Simulation summary

We ran rev-vdW-DF2//r2SCAN+rVV10 on the removal of one surface atom as SiF3(g) on Si(100) 2×1 with both atoms of every dimer bearing one H, after 2.5 HF per nm² have adsorbed (surface area of 1.18 nm² per cell) (remark: not checked against measurements; a rebuilt layer, which a real surface needn't reach; an upper bound) and found that its removal energy (at the easiest site found, with any ligands taken from the surface) is 2.70 eV.
When the removal of one surface atom as GeH(g) on Si0.5Ge0.5(100)-(2×1) precovered with 1 ML H (one per dimer atom), after adsorptive uptake of 6.5 O/nm² (surface area of 1.23 nm² per cell) is calculated with HSE06//r2SCAN+rVV10 (remark: not checked against measurements; a rebuilt layer, which a real surface needn't reach; an upper bound; one random arrangement of the alloy), the removal energy (at the easiest site found, with any ligands taken from the surface) is 4.59 eV.
When the removal of one surface atom as WCl4(g) on W(110) surface carrying 7.1 adsorbed chlorine atoms per nm², with no termination before adsorption (surface area of 0.85 nm² per cell) is calculated with RPBE//r2SCAN+rVV10 (remark: not checked against measurements; an upper bound), the removal energy (at the easiest site found, with any ligands taken from the surface) is 6.51 eV.
We ran rev-vdW-DF2//r2SCAN+rVV10 on the removal of one surface atom as GaCl3(g) on initially bare amorphous InGaZnO4, after replacing 6.0 O per nm² by 2 Cl each (1.16 nm² cell) (remark: not checked against measurements; a rebuilt layer, which a real surface needn't reach; an upper bound; one patch of a glass that a learned potential made) and found that its removal energy (at the easiest site found, with any ligands taken from the surface) is 0.47 eV.
We ran HSE06//r2SCAN+rVV10 on the removal of one surface atom as H2O(g) on initially clean α-Al2O3(0001) surface after adsorption of 10.2 HF molecules per nm² (surface area of 1.37 nm² per cell) (remark: not checked against measurements; a rebuilt layer, which a real surface needn't reach; an upper bound) and found that its removal energy (at the easiest site found, with any ligands taken from the surface) is 0.94 eV.
We ran r2SCAN+rVV10 on the removal of one surface atom as Ni(g) on NiAl (110) surface, bare before adsorption, with 8.7 × 10¹⁴ O atoms/cm² adsorbed (surface area of 0.92 nm² per cell) (remark: not checked against measurements; a rebuilt layer, which a real surface needn't reach; an upper bound; r2SCAN+rVV10's magnetism here may be an artefact) and found that its removal energy (at the easiest site found, with any ligands taken from the surface) is 4.52 eV.
When the removal of one surface atom as Al(g) on Al(110) surface carrying 26.7 adsorbed fluorine atoms per nm², with no termination before adsorption (surface area of 0.90 nm² per cell) is calculated with r2SCAN+rVV10 (remark: not checked against measurements; a rebuilt layer, which a real surface needn't reach; an upper bound), the removal energy (at the easiest site found, with any ligands taken from the surface) is 4.74 eV.
We ran r2SCAN+rVV10 on the removal of one surface atom as HfF4(g) on rearranged F-containing amorphous HfO2 after adsorption of 0.8 HF/nm² (surface area of 1.20 nm² per cell) (remark: not checked against measurements; an upper bound; one patch of a glass that a learned potential made) and found that its removal energy (at the easiest site found, with any ligands taken from the surface) is 4.97 eV.
When the removal of one surface atom as TaO(g) on initially bare cubic TaN(100), after replacing 2.6 N per nm² by O (surface area of 0.77 nm² per cell) is calculated with RPBE//r2SCAN+rVV10 (remark: not checked against measurements; a rebuilt layer, which a real surface needn't reach; an upper bound; r2SCAN+rVV10's magnetism here may be an artefact; the starting surface has a lower form), the removal energy (at the easiest site found, with any ligands taken from the surface) is 5.57 eV.
When the removal of one surface atom as Rh(g) on bare Rh(100) (1.15 nm² cell) is calculated with r2SCAN+rVV10 (remark: not checked against measurements; an upper bound; its electronic state is in doubt), the removal energy (at the easiest site found, with any ligands taken from the surface) is 6.48 eV.
We ran r2SCAN+rVV10 on the removal of one surface atom as Mo(g) on Mo(100) surface carrying 7.6 adsorbed chlorine atoms per nm², with no termination before adsorption (surface area of 0.79 nm² per cell) (remark: not checked against measurements; an upper bound; r2SCAN+rVV10's magnetism here may be an artefact) and found that its removal energy (at the easiest site found, with any ligands taken from the surface) is 6.35 eV.
We ran r2SCAN+rVV10 on the removal of one surface atom as H2O(g) on hydroxylated β-Ga2O3(010) (5.8 terminal and 5.8 bridging OH/nm²) after adsorption of 1.5 HF/nm² (surface area of 1.37 nm² per cell) (remark: not checked against measurements; an upper bound) and found that its removal energy (at the easiest site found, with any ligands taken from the surface) is 1.14 eV.